Computed values

Task: estimate the rSCAN result for Ba2CaNBi [P4/mmm] (remark: doubtful: it includes the strain energy of another functional's geometry).
Answer: ΔH_mix relative to Ba3NBi (Pm-3m) and Ca3NBi (Pm-3m) 64.04 meV/atom